Calculated properties

rev-vdW-DF2 run on (CH3)3CN elimination from Mo((CH3)3CN)2(N(CH3)2)2* to Mo((CH3)3CN)(N(CH3)2)2* + (CH3)3CN* on Mo(321) with a CH3 precoverage of 5.4 per nm², surface cell area 1.67 nm² (remark: this method missed its lab check on clean surfaces' barriers; the layer rearranges into a higher form than its reference, and a lower one may exist; an adsorbed state may be short-lived; the barrier may be far too high, as the path may not begin at the reactant's lowest pose; the search may have missed a lower arrangement of the layer; no saddle was found on the path) finished: forward barrier on the proposed reaction coordinate, measured from the adsorbed reactant = 0.61 eV
rev-vdW-DF2 run on HI* dissociation into H* and I* on CH2CHCH2-covered Ir(111) (CH2CHCH2 coverage 2.9 nm⁻²), surface cell area 1.03 nm² (remark: this method missed its lab check on clean surfaces' barriers; an adsorbed state may be short-lived; no saddle, as the path falls straight to the products) finished: forward barrier on the proposed reaction coordinate, measured from the adsorbed reactant = 0.01 eV
rev-vdW-DF2 run on reaction IrF* → Ir* + F* on Al/Ir-terminated IrAl(110) precovered with 15.6 Al per nm², surface cell area 1.02 nm² (remark: this method missed its lab check on clean surfaces' barriers; no saddle, as the path falls straight to the products) finished: forward barrier on the proposed reaction coordinate, measured from the adsorbed reactant = 0.22 eV
r2SCAN+rVV10//rev-vdW-DF2 run on reaction Ti(N(CH3)2)4* → Ti(N(CH3)2)3* + N(CH3)2* on Si/Ti-terminated C54-TiSi2(131) (axes a < b < c) (remark: the same calculation in rev-vdW-DF2 missed its lab check; no saddle, as the path falls straight to the products) finished: forward barrier on the proposed reaction coordinate, measured from the adsorbed reactant = 0.20 eV, top of the proposed energy profile, with the gas-phase reactant as the zero of energy = -2.90 eV
rev-vdW-DF2 run on the reaction Rh(acac)(cod)* → Rh(cod)* + acac* on Rh(211) precovered with 5.6 Al per nm², 1.78 nm² cell, acac: acetylacetonate, cod: 1,5-cyclooctadiene (remark: this method missed its lab check on clean surfaces' barriers; it may split as it lands; no saddle was found on the path) finished: forward barrier on the proposed reaction coordinate, measured from the adsorbed reactant = 0.00 eV
r2SCAN+rVV10//rev-vdW-DF2 run on Al(CH3)3* → Al(CH3)2* + CH3* step on a mixed Al/Co-terminated CoAl(110) slab carrying 6.6 co-adsorbed CO per nm², surface cell area 0.91 nm² (remark: the same calculation in rev-vdW-DF2 missed its lab check on clean surfaces' barriers; an adsorbed state may be short-lived; the layer rearranges into a higher form than its reference, and a lower one may exist; no saddle, as the path falls straight to the products; the slab's lower magnetic state isn't used; DFT didn't follow the whole path; the top lies below the separated reactants or products) finished: forward barrier on the proposed reaction coordinate, measured from the adsorbed reactant = -0.17 eV
RPBE//rev-vdW-DF2 run on reaction Sc(Me-amd)Cp2* → Sc(Me-amd)(Cp)* + (Cp)* on Al/Sc-terminated Al3Sc(111) precovered with 6.9 H per nm², 2.03 nm² cell, Me-amd: N,N'-dimethylacetamidinate (remark: the search may have missed a lower arrangement of the layer; the barrier may be far too high, as the top wasn't joined to the reactant; no saddle, as the path falls straight to the products; the reactant is unbound in this method, so this means little) finished: forward barrier on the proposed reaction coordinate, measured from the adsorbed reactant = 1.25 eV
optB88-vdW//rev-vdW-DF2 run on Ru(C2H4)Cl(CO)3* → RuCl(CO)3* + C2H4* on Al/Ru-terminated RuAl(110) (remark: the same calculation in rev-vdW-DF2 missed its lab check; a ligand is bound by another atom than usual; no saddle was found on the path) finished: forward barrier on the proposed reaction coordinate, measured from the adsorbed reactant = 1.08 eV
r2SCAN+rVV10//rev-vdW-DF2 run on dissociation of adsorbed PF3 into PF2* and F* on Al-terminated Ni2Al3(10-11) (remark: the same calculation in rev-vdW-DF2 missed its lab check; an adsorbate has partly split; no saddle, as the path falls straight to the products; further bonds break past the saddle; the top lies below the separated reactants or products) finished: forward barrier on the proposed reaction coordinate, measured from the adsorbed reactant = -0.02 eV
optB88-vdW//rev-vdW-DF2 run on Si2Cl6* → 2 SiCl3* at the Si-terminated CoSi2(111) surface covered beforehand by 5.4 CH2CHCH2 per square nanometre, surface cell area 1.12 nm² (remark: the same calculation in rev-vdW-DF2 missed its lab check on clean surfaces' barriers; the surface itself rearranges; no saddle, and the path may rise further) finished: forward barrier on the proposed reaction coordinate, measured from the adsorbed reactant = 2.28 eV, top of the proposed energy profile, with the gas-phase reactant as the zero of energy = 1.44 eV
r2SCAN+rVV10//rev-vdW-DF2 run on reaction Al(C2H5)(MeCp)* → Al(C2H5)* + (MeCp)* on Al-terminated D023-ZrAl3(110) (remark: the same calculation in rev-vdW-DF2 missed its lab check; no saddle, as the path falls straight to the products; the top lies below the separated reactants or products) finished: forward barrier on the proposed reaction coordinate, measured from the adsorbed reactant = -0.09 eV